Computed values

| compound | system | theory | remark | result |
|---|---|---|---|---|
| indium gallium oxide (amorphous, 3 In per 1 Ga) | In atom (bonded to 6 O; 4.00 Å from the defect) at an O vacancy with one H 3.7 Å away (charge -1; as H on metal; the missing O was bonded to 2 In and 1 Ga; the metals nearest to the vacant site are In at 2.0 Å, In at 2.0 Å, In at 3.4 Å, In at 3.4 Å and In at 3.5 Å) | LAK on r2SCAN geometries | such values missed their lab check, which had only other elements; a learned potential made the glass; metals trap two of the electrons, and in HSE06 such forms are almost never as stable as charge +1 | nuclear quadrupole interaction constant C_Q(¹¹⁵In) 198 MHz |
| amorphous In-Ga-Zn oxide (In:Ga:Zn = 3:1:1) | In atom (bonded to 6 O at 2.09 to 2.36 Å), defect-free, quenched sample 5 | r2SCAN with semicore states | such values missed their lab check, which had only other elements; a learned potential made the glass | nuclear quadrupole interaction constant C_Q(¹¹⁵In) -198 MHz |
| indium zinc oxide (amorphous, 2 In per 1 Zn) | In atom (bonded to 5 O; to 6 O without the defect; 2.44 Å from the defect) at an O vacancy with one H 2.7 Å away (charge -1; as H on metal; the missing O was bonded to 3 In and 1 Zn; the metals nearest to the vacant site are In at 1.5 Å, In at 2.1 Å, Zn at 2.2 Å, In at 2.4 Å and In at 3.7 Å) | LAK on r2SCAN geometries | such values missed their lab check, which had only other elements; a learned potential made the glass; it may ionize in a larger cell; metals trap two of the electrons, and in HSE06 such forms are almost never as stable as charge +1 | nuclear quadrupole interaction constant C_Q(¹¹⁵In) 220 MHz |
| amorphous oxide with a metal composition of In:Ga:Zn = 3:2:1 | In atom (bonded to 6 O; 3.87 Å from the defect) at interstitial H (charge -1; as a hydroxyl; nearest metals Ga at 2.4 Å, In at 2.8 Å, In at 3.0 Å, In at 3.2 Å and Ga at 3.2 Å) | HSE06 on r2SCAN geometries | such values missed their lab check, which had only other elements; a learned potential made the glass; it may ionize in a larger cell; metals trap two of the electrons, and in HSE06 such forms are almost never as stable as charge +1; includes a lasting rearrangement of the glass | nuclear quadrupole interaction constant C_Q(¹¹⁵In) 198 MHz |
| indium gallium oxide (amorphous, 1 In per 5 Ga) | In atom (bonded to 6 O; 2.88 Å from the defect) at an O vacancy (charge +2; the missing O was bonded to 2 In and 2 Ga; nearest metals Ga at 1.7 Å, Ga at 2.2 Å, In at 2.5 Å, In at 2.9 Å and Ga at 3.1 Å) | HSE06 on r2SCAN geometries | such values missed their lab check, which had only other elements; a learned potential made the glass; includes a lasting rearrangement of the glass | nuclear quadrupole interaction constant C_Q(¹¹⁵In) -138 MHz |
| amorphous In-Ga oxide (In:Ga = 1:2) | In atom (bonded to 5 O at 2.11 to 2.31 Å), defect-free, quenched sample 6 | r2SCAN with semicore states | such values missed their lab check, which had only other elements; a learned potential made the glass | nuclear quadrupole interaction constant C_Q(¹¹⁵In) 372 MHz |
| amorphous In2O3 | In atom (bonded to 5 O at 2.06 to 2.23 Å), defect-free, quenched sample 5 | LAK on r2SCAN geometries | such values missed their lab check, which had only other elements; a learned potential made the glass | nuclear quadrupole interaction constant C_Q(¹¹⁵In) -252 MHz |
| amorphous oxide with a metal composition of In:Ga:Zn = 10:1:1 | In atom (bonded to 5 O; to 6 O without the defect; 2.66 Å from the defect) at interstitial H (charge +1; as a hydroxyl; nearest metals In at 2.7 Å, In at 2.7 Å, In at 2.9 Å, Zn at 3.1 Å and In at 3.1 Å) | LAK on r2SCAN geometries | such values missed their lab check, which had only other elements; a learned potential made the glass | nuclear quadrupole interaction constant C_Q(¹¹⁵In) 235 MHz |
| indium zinc oxide (amorphous, 1 In per 2 Zn) | In atom (bonded to 5 O; 3.95 Å from the defect) at an O vacancy holding two H (charge +2; as one H on metal and a hydroxyl; the missing O was bonded to 2 In and 2 Zn; nearest metals In at 2.1 Å, Zn at 2.1 Å, Zn at 2.4 Å, In at 2.8 Å and Zn at 3.0 Å) | HSE06 on r2SCAN geometries | such values missed their lab check, which had only other elements; a learned potential made the glass | nuclear quadrupole interaction constant C_Q(¹¹⁵In) -254 MHz |
| amorphous In-Zn oxide (In:Zn = 5:1) | In atom (bonded to 5 O and 1 H; to 5 O without the defect; 1.80 Å from the defect) at an O vacancy holding one H (charge +1; as H on metal; the missing O was bonded to 3 In and 1 Zn; nearest metals In at 1.8 Å, In at 2.0 Å, Zn at 2.2 Å, In at 2.4 Å and In at 3.4 Å) | HSE06 on r2SCAN geometries | such values missed their lab check, which had only other elements; a learned potential made the glass; includes a lasting rearrangement of the glass | nuclear quadrupole interaction constant C_Q(¹¹⁵In) -176 MHz |
| amorphous oxide with a metal composition of In:Ga:Zn = 4:1:1 | In atom (bonded to 6 O; 3.99 Å from the defect) at interstitial H (charge -1; as a hydroxyl; nearest metals Ga at 2.4 Å, In at 2.7 Å, In at 2.7 Å, In at 2.9 Å and In at 3.1 Å) | HSE06 on r2SCAN geometries | such values missed their lab check, which had only other elements; a learned potential made the glass; metals trap two of the electrons, and in HSE06 such forms are almost never as stable as charge +1; includes a lasting rearrangement of the glass | nuclear quadrupole interaction constant C_Q(¹¹⁵In) 190 MHz |
| InGaZnO4 (amorphous, quench rate = 3 K/ps) | In atom (bonded to 6 O; 3.91 Å from the defect) at an O vacancy holding one H (charge +1; as H on metal; the missing O was bonded to 1 In, 1 Ga and 1 Zn; nearest metals Zn at 1.8 Å, In at 2.0 Å, Ga at 2.5 Å, Ga at 3.3 Å and In at 3.7 Å) | r²SCAN | such values missed their lab check, which had only other elements; a learned potential made the glass; the sign means little, as η is near 1 | nuclear quadrupole interaction constant C_Q(¹¹⁵In) 81 MHz; electric field gradient asymmetry parameter 0.93 |